{"compound": "P (elemental phosphorus)", "space_group": "No. 38", "system": "neutral vacancy (VP) (site 1 of 4), 24-atom cell, from the pure elements", "method": "HSE06+D3(BJ)", "remark": "doubtful: it includes the strain energy of another functional's geometry", "formation energy [eV]": 1.22}
{"compound": "KCrO2", "space_group": "P63/mmc", "system": "(11-20) surface, 7.6 Å film", "method": "DFT (r2SCAN)", "remark": "not the ground state", "electron affinity [eV]": 0.93}
{"compound": "(101)-oriented Y5Pd4In surface", "space_group": "No. 123", "system": "13.7 Å film", "method": "hybrid DFT (HSE06)", "computed band gap [eV]": 0.00}
{"compound": "V6Ge2P", "space_group": "No. 157", "system": "neutral antisite Ge on the vanadium sublattice (Ge_V) (13-fold site), 27-atom cell", "method": "OFR2", "density of states within about 0.4 eV of the Fermi level [states/eV per atom]": 0.828}
{"compound": "SrLaCuTe3", "space_group": "P21/m", "method": "DFT-PBEsol", "formation energy [eV/atom]": -1.22}
{"compound": "Zr2Cu2Si2AsP", "space_group": "No. 99", "method": "DFT (r2SCAN)", "density of states within about 0.4 eV of the Fermi level [states/eV per atom]": 0.177}
{"compound": "SrCaZnPAs", "space_group": "No. 36", "system": "neutral antisite Zn on the P sublattice (ZnP), 30-atom cell", "method": "hybrid DFT (HSE06)", "computed widest gap near the Fermi level [eV]": 0.448, "computed gap between filled and empty levels [eV]": 0.135, "net spin moment of the cell [μB]": 1}
{"compound": "K3NaH4S4", "space_group": "P1", "method": "DFT-PBEsol", "formation energy [eV/atom]": -0.73}
{"compound": "HfTi5N4O6", "space_group": "No. 8", "system": "Si atom occupying a N lattice site (SiN) (site 1 of 4), 1 in 12", "method": "HISS", "remark": "doubtful", "computed widest gap near the Fermi level [eV]": 1.708}
{"compound": "Ag9In2Ga", "space_group": "No. 123", "system": "neutral antisite Ag on the In sublattice (AgIn), 24-atom cell, from the pure elements", "method": "PET-OMat-S (machine-learned potential)", "formation energy [eV]": 0.02}
{"compound": "Y2C (yttrium hypocarbide)", "space_group": "No. 164", "method": "r²SCAN+SOC", "density of states within about 0.2 eV of the Fermi level [states/eV per atom]": 0.861, "mean Fermi velocity [10⁵ m/s]": 2.245}
{"compound": "CdAs2 (cadmium diarsenide)", "space_group": "No. 98", "system": "Pd atom occupying an As lattice site (PdAs), 6.25% Pd", "method": "DFT (r2SCAN)", "computed widest gap near the Fermi level [eV]": 0.483, "computed gap between filled and empty levels [eV]": 0.000, "measured": "undoped CdAs2 (I4122): band gap = 1.0 eV (298 K)"}
{"compound": "H6AlO4I", "space_group": "C2/c", "system": "S substituting for I, 1 in 4", "method": "hybrid DFT (HSE06)", "lattice constant a [Å]": 9.438, "lattice constant b [Å]": 13.49, "lattice constant c [Å]": 5.204, "mean distance from the doped site to its 6 nearest neighbours [Å]": 2.520, "change in volume per atom [%]": -4.079}
{"compound": "Mg3AlB8", "space_group": "No. 191", "system": "neutral H interstitial (H_i), 48-atom cell", "method": "PBEsol+D3", "density of states within about 0.4 eV of the Fermi level [states/eV per atom]": 0.168}
{"compound": "Sc2VC2", "space_group": "C2/c", "system": "(010) surface, 9.7 Å film", "method": "DFT (r2SCAN)", "mean distance to the nearest neighbour [Å]": 2.078, "distance between the film's outermost nuclei [Å]": 9.328, "shortest distance between two atoms [Å]": 1.940}
{"compound": "(010)-oriented Y3FeAg surface", "space_group": "No. 11", "system": "5.7 Å film", "method": "hybrid DFT (HSE06)", "work function [eV]": 2.84}
{"compound": "(100)-oriented BaAuZnGa2 surface", "space_group": "No. 119", "system": "9.2 Å film", "method": "N12", "work function [eV]": 3.17}
{"compound": "Sc5Bi2Sb2Te", "space_group": "No. 12", "method": "GAM", "remark": "doubtful: it includes the strain energy of another functional's geometry", "energy of mixing from Sc5Bi4Te and Sc5Sb4Te in the I4/m structure [meV/atom]": 2.279}
{"compound": "KMnCl3 (potassium manganese trichloride)", "space_group": "No. 127", "method": "DFT-PBEsol", "remark": "not the ground state", "formation energy [eV/atom]": -1.44, "measured": "KMnCl3 (phase not stated): formation enthalpy = -223.4 kcal/mol (298 K, solution calorimetry)"}
{"compound": "Ga3PAsSb", "space_group": "P21", "system": "Sn substituting for Sb, 1 in 8", "method": "hybrid DFT (HSE06)", "remark": "doubtful", "substitution energy [eV]": 1.10}
{"compound": "(110)-oriented Mn3Fe4Co2Ni surface", "space_group": "No. 47", "system": "4.0 Å film", "method": "DFT-PBEsol", "remark": "doubtful", "density of states within about 0.2 eV of the Fermi level [states/eV per atom]": 1.213, "spin polarisation near the Fermi level [%]": -34.37, "largest spin moment on one atom [μB]": 3.565}
{"compound": "thortveitite-type indium pyrosilicate", "system": "Fe atom occupying a Si lattice site (FeSi), 1 in 8", "method": "hybrid DFT (HSE06)", "computed widest gap near the Fermi level [eV]": 2.351, "computed gap between filled and empty levels [eV]": 2.351, "net spin moment of the cell [μB]": 4, "largest spin moment on one atom [μB]": 3.169}
{"compound": "La2Cu3AuAs4", "space_group": "No. 21", "system": "Pd atom occupying a Cu lattice site (PdCu) (4-fold site), 1 in 9", "method": "r²SCAN+rVV10", "density of states within about 0.4 eV of the Fermi level [states/eV per atom]": 0.216}
{"compound": "NbRuGe", "space_group": "No. 187", "system": "neutral antisite Ru on the Ge sublattice (RuGe), 36-atom cell, from the pure elements", "method": "DFT-PBEsol", "remark": "doubtful", "formation energy [eV]": 2.03}
{"compound": "Cu2ZnSnS4 (copper zinc tin sulphide)", "space_group": "No. 31", "system": "Te atom occupying a S lattice site (TeS) (site 1 of 3), 1 in 16", "method": "optB86b-vdW", "remark": "doubtful: it includes the strain energy of another functional's geometry", "substitution energy [eV]": 1.14}
{"compound": "Hf4Cr2CN5", "space_group": "No. 164", "system": "neutral C self-interstitial (C_i), 48-atom cell", "method": "hybrid DFT (HSE06)", "remark": "doubtful", "net spin moment of the cell [μB]": 14.25, "largest spin moment on one atom [μB]": 2.699}
{"compound": "WCl4 (tungsten(IV) chloride)", "space_group": "No. 12", "system": "neutral Cl self-interstitial (Cl_i), 40-atom cell", "method": "B3LYP", "remark": "doubtful", "computed widest gap near the Fermi level [eV]": 1.139, "computed gap between filled and empty levels [eV]": 1.139}
{"compound": "Sc2V2GeSi", "space_group": "No. 99", "method": "hybrid DFT (HSE06)", "density of states within about 0.4 eV of the Fermi level [states/eV per atom]": 0.436, "spin polarisation near the Fermi level [%]": 31.65, "largest spin moment on one atom [μB]": 0.249}
{"compound": "Au2Ag8Zn", "space_group": "C2/m", "system": "(110) surface, 7.8 Å film", "method": "GAM", "remark": "doubtful: it includes the strain energy of another functional's geometry", "surface energy [J/m2]": 0.77}
{"compound": "HfVTa2Ge2", "space_group": "No. 107", "method": "BEEF-vdW", "volume [Å³/atom]": 17.6}
{"compound": "SnSiGe2", "space_group": "R3m", "system": "Ga substituting for Sn (site 2 of 2), 1 in 8", "method": "DFT-PBEsol", "density of states within about 0.4 eV of the Fermi level [states/eV per atom]": 0.118}
{"compound": "Nb2Au", "space_group": "No. 69", "method": "hybrid DFT (HSE06)", "density of states within about 0.4 eV of the Fermi level [states/eV per atom]": 0.491, "shear modulus (Hill average) [GPa]": 43.63, "Young's modulus (Hill average) [GPa]": 121.3, "Poisson's ratio (Hill average)": 0.391, "longitudinal speed of sound in a polycrystal [km/s]": 4.476, "transverse speed of sound in a polycrystal [km/s]": 1.895}